DFT results

r2SCAN run on GaAs, O_{As}–O_{As} complex, charge +2, C2v symmetry, local vibrational mode: the 5th highest of 6, shared by the defect's O and O finished: angular deviation from ⟨111⟩ of the motion of the other atom of the defect's oxygen pair = 7 degrees